{"compound": "O diffusion along the coincidence interface of Ru(0001) with TiN(001)", "system": "16:11 lattice match, 4.3° rotation, strains of 3.1% and -0.2% in TiN", "method": "DFT (PBEsol)", "remark": "the same calculation in r2SCAN missed its lab check; an idealized interface", "energy barrier for interstitial oxygen migration parallel to [2-1-10] [eV]": 1.56, "energy barrier for interstitial oxygen migration parallel to [01-10] [eV]": 1.56}